Computed values

Calculations on the (100) surface of Pd5Ag2 [C2/c] (12.3 Å film) with DFT (PBEsol) yield a workfunction of 4.96 eV.
With DFT (PBEsol), we obtain for the (110) surface of Fr2Se3 [Cmc21] (13.0 Å film) a conduction band minimum below the vacuum level of 2.77 eV.
Calculations on Fe<sub>Ti</sub> (site 1 of 2) in NbTi<sub>2</sub>HfN<sub>4</sub> [P4mm] (1 of 8 replaced) with DFT (PBEsol) yield an electronic DOS in a window of about ±0.4 eV centered on the Fermi energy of 0.412 states/eV per atom, a spin polarization near the Fermi level of -5.86 %, a net magnetic moment of the simulation cell (spin only) of 3.206 μB and a highest spin magnetic moment among all atomic sites of 2.910 μB.
With HSE06 hybrid DFT, we obtain for Y<sub>2</sub>CsF<sub>7</sub> [Cmmm] an a-axis length of 7.016 Å, a unit-cell edge length b of 11.61 Å and a c lattice constant of 4.392 Å.
With SevenNet-0 (machine-learned potential), we obtain for CaRu2SO5 [Cm] a ΔE<sub>f</sub> of -1.25 eV per atom.
Calculations on Nb<sub>Ti</sub> in TiZr<sub>2</sub>GeO<sub>8</sub> [C222] (1 of 4 replaced) with r2SCAN meta-GGA yield a substitution energy E<sub>sub</sub> of 2.04 eV.
Calculations on Cr<sub>4</sub>Mo (101) [I4/m] (film 10.6 angstroms in thickness) with DFT-LDA yield an electronic DOS in a window of about ±0.2 eV centered on the Fermi energy of 0.961 states/eV per atom.
Calculations on a neutral Cu vacancy in CuGaCl2I2 [P1] (36-atom cell, from the pure elements) with HSE06 hybrid DFT (remark: doubtful: it includes the strain energy of another functional's geometry) yield a formation energy of 1.58 eV.
With SevenNet-0 (machine-learned potential), we obtain for SrBa<sub>5</sub>S<sub>5</sub>O [Cm] a ΔE<sub>f</sub> of -2.16 eV per atom.
With DFT (PBEsol), we obtain for V<sub>W</sub><sup>0</sup> (next to 8 Pt and 4 W) in PtW [Amm2] (36 atoms/cell) an electronic DOS in a window of about ±0.4 eV centered on the Fermi energy of 0.690 states/eV per atom.
Calculations on ScKSe<sub>2</sub> (11-20) [R3m] (film 17.7 angstroms in thickness) with r2SCAN meta-GGA yield a conduction band minimum below the vacuum level of 2.74 eV.
With r2SCAN+D3(BJ), we obtain for ordered In<sub>0.5</sub>Ga<sub>1.5</sub>NAs (010) [Cm] (film 7.2 angstroms in thickness) an ionization potential (IP) of 5.03 eV.
Calculations on AgCuB<sub>2</sub>F<sub>10</sub> [P4] with SCAN yield an electronic DOS in a window of about ±0.4 eV centered on the Fermi energy of 0.070 states/eV per atom, a spin polarization near the Fermi level of -40.15 % and a highest spin magnetic moment among all atomic sites of 0.833 μB.
Calculations on Cd<sub>Ga</sub> (5-fold site) in Ga<sub>6</sub>NiCa [P4/mmm] (1 of 24 replaced) with r2SCAN meta-GGA yield an a-axis length of 4.190 Å, a c lattice constant of 8.144 Å, a mean distance between the dopant and its 5 nearest neighbours of 2.634 Å and a relative variation of the volume per atom of 1.287 %.
Calculations on V<sub>Ta</sub><sup>0</sup> in ordered Ta<sub>0.5</sub>Nb<sub>0.5</sub>SiP [P4mm] (24 atoms/cell) with r2SCAN meta-GGA yield an electronic DOS in a window of about ±0.4 eV centered on the Fermi energy of 0.235 states/eV per atom.
With WC, we obtain for Pb<sub>Al</sub> in purple plague (gold dialuminide) [Fm-3m] (1 of 16 replaced) an electronic DOS in a window of about ±0.4 eV centered on the Fermi energy of 0.282 states/eV per atom.
With r2SCAN meta-GGA, we obtain for Bi<sub>Ba</sub> (10-fold site) in Ba<sub>3</sub>SiO<sub>5</sub> (tribarium silicate) [I4/mcm] (1 of 12 replaced) a net magnetic moment of the simulation cell (spin only) of 1 μB.
With HSE06 hybrid DFT, we obtain for PdSrSi<sub>3</sub> (100) [I4mm] (film 6.4 angstroms in thickness) a computed E<sub>g</sub> of 0.00 eV.
With DFT (PBEsol), we obtain for Mn substituting for Ag in chalcopyrite AgGaS2 [I-42d] (1 in 8) (remark: doubtful: the moment doesn't fit the electron count, so bands are partly filled on this k-mesh) a net magnetic moment of the simulation cell (spin only) of 4.202 μB and a highest spin magnetic moment among all atomic sites of 3.729 μB.
Calculations on CuSiF6 [P-1] with r2SCAN+D4 yield a highest spin magnetic moment among all atomic sites of 0.825 μB.
Calculations on a slab cut parallel to the (001) plane of Co<sub>4</sub>SrGe<sub>6</sub> (ca. 8 Å thick, in the ordered crystal's own setting, outermost Ge sites occupied by Sn) with vdW-DF-cx yield a workfunction of 4.69 eV.
Calculations on a neutral B vacancy in CaCo3B2 [P6/mmm] (36-atom cell, from the pure elements) with r2SCAN meta-GGA yield a formation energy of 2.23 eV.
Calculations on ordered Cd<sub>0.5</sub>Hg<sub>0.5</sub>S<sub>0.5</sub>Se<sub>0.5</sub> (100) [Pmn2<sub>1</sub>] (film 4.2 angstroms in thickness) with DFT (PBEsol) yield an ionization potential (IP) of 5.75 eV.
With r2SCAN meta-GGA, we obtain for SrSc4Zn5 [P4/mmm] a ΔE<sub>f</sub> of -0.34 eV per atom.
Calculations on Cs2TlCl5 [I4mm] with DFT-LDA yield a hole effective mass m<sub>h</sub>* harmonically averaged over directions of 2.410 m_e.
With DFT (PBEsol), we obtain for Ni<sub>5</sub>Fe (101) [P4/mmm] (film 11.9 angstroms in thickness) a workfunction of 4.75 eV.
Calculations on Pt<sub>Rh</sub> (next to 11 Nb and 3 Rh) in Rh<sub>3</sub>Nb<sub>13</sub> [Amm2] (1 of 6 replaced) with r2SCAN meta-GGA yield an a-axis length of 6.579 Å, a unit-cell edge length b of 9.188 Å, a c lattice constant of 9.111 Å, a mean distance between the dopant and its 14 nearest neighbours of 3.011 Å and a relative variation of the volume per atom of 0.288 %.
With SevenNet-0 (machine-learned potential), we obtain for Zr4RhGe [I422] a frequency of the lowest Γ-point optical mode (negative values denote imaginary frequencies) of 56.82 cm^-1.
With DFT-LDA, we obtain for F substituting for B in AlB2-type HfB2 [P6/mmm] (1 in 16) (remark: doubtful: it includes the strain energy of another functional's geometry) a substitution energy E<sub>sub</sub> of 2.89 eV.
With r2SCAN meta-GGA, we obtain for AlInBaTe<sub>4</sub> [P4/nbm] a m<sub>e</sub>* of 0.26 m_e.
With r2SCAN meta-GGA, we obtain for V<sub>Cu</sub><sup>0</sup> in Cu<sub>2</sub>BeCl<sub>4</sub> [I-42m] (35-atom simulation cell, with respect to the elemental phases) a formation energy of -0.15 eV.
Calculations on Sb<sub>In</sub><sup>0</sup> (site 1 of 2) in In<sub>2</sub>BiSb<sub>3</sub>Te<sub>9</sub> [P1] (30-atom simulation cell, with respect to the elemental phases) with PET-MAD-S 1.6 (machine-learned potential) (remark: doubtful: it includes the strain energy of another functional's geometry) yield a formation energy of 0.64 eV.